Calculated properties

With r2SCAN+rVV10, we obtain for the neutral V_Ni defect (site 2 of 2) in hexagonal PtNi6Sn (P-6m2) (24-site supercell) a density of states within about 0.4 eV of the Fermi level of 1.063 states/eV per atom, a spin polarisation near the Fermi level of -53.74 %, a net spin moment of the cell of 9.633 μB and a largest spin moment on one atom of 0.618 μB.

With r2SCAN+rVV10, we obtain for trigonal TiPt3Si6 (P3m1) a density of states within about 0.4 eV of the Fermi level of 0.346 states/eV per atom.

Calculations on the Hf_Ni defect in perovskite LaNiO3 (R-3c) (12.5% Hf-doped) with DFT-r2SCAN yield a density of states within about 0.4 eV of the Fermi level of 0.243 states/eV per atom.

With HSE12s, we obtain for the Zr_Hf defect in tetragonal Co2HfSi2 (I4/mmm) (1/5 substitution) a density of states within about 0.4 eV of the Fermi level of 0.275 states/eV per atom.

With DFT-PBEsol, we obtain for the neutral Ta_Nb defect (site 3 of 4) in monoclinic Ta4Nb4AsP7 (Cm) (32-site supercell) a density of states within about 0.4 eV of the Fermi level of 0.203 states/eV per atom.

With DFT-PBEsol, we obtain for monoclinic Zr4CO (P2/m) a density of states within about 0.4 eV of the Fermi level of 0.805 states/eV per atom.

With DFT (LDA), we obtain for tetragonal Zr2InAl (I-4m2) a density of states within about 0.4 eV of the Fermi level of 0.651 states/eV per atom.

With DFT-r2SCAN, we obtain for the Ag_Pd defect (8-fold site) in tetragonal Sr3LaPd4 (P4/mmm) (1/16 substitution) a density of states within about 0.4 eV of the Fermi level of 0.377 states/eV per atom.

With rev-vdW-DF2, we obtain for the Sb_Ge defect (next to 5 Ge, 2 Nb and 3 Ti) in orthorhombic TiNb2Ge6 (C222) (1/24 substitution) a density of states within about 0.4 eV of the Fermi level of 0.358 states/eV per atom.

Calculations on the W_Zr defect in tetragonal ZrNbSi2As2 (P4mm) (1/4 substitution) with r2SCAN-L yield a density of states within about 0.4 eV of the Fermi level of 0.274 states/eV per atom.

Calculations on Mg4HfZr3Rh4Ga4 (P-43m) with DFT-r2SCAN yield a density of states within about 0.4 eV of the Fermi level of 0.417 states/eV per atom and an energy of mixing from MgHfRhGa and MgZrRhGa in the F-43m structure of -0.585 meV/atom.

Calculations on the neutral Sr_i defect in trigonal SrRh2O6 (P-31m) (27-site supercell) with AM05 yield a density of states within about 0.4 eV of the Fermi level of 0.721 states/eV per atom, a spin polarisation near the Fermi level of -8.24 %, a net spin moment of the cell of 6.134 μB and a largest spin moment on one atom of 0.583 μB.

With DFT (LDA), we obtain for a neutral P vacancy (4-fold site) in La2Ni4AlP3 (P-4m2) (30-atom cell) a density of states within about 0.4 eV of the Fermi level of 0.671 states/eV per atom.

Calculations on orthorhombic SnGe4 (Imma) with vdW-DF-cx yield a density of states within about 0.4 eV of the Fermi level of 0.078 states/eV per atom.

With DFT-r2SCAN, we obtain for a neutral Ti vacancy (site 1 of 2) in Zr2Ti2CrN5 (I4mm) (50-atom cell) (remark: not the ground state) a density of states within about 0.4 eV of the Fermi level of 0.321 states/eV per atom, a spin polarisation near the Fermi level of 2.11 % and a largest spin moment on one atom of 2.616 μB.

With HSEsol, we obtain for the Ir_Au defect in cubic gold (Fm-3m) (1/27 substitution) (remark: doubtful) a density of states within about 0.4 eV of the Fermi level of 0.210 states/eV per atom.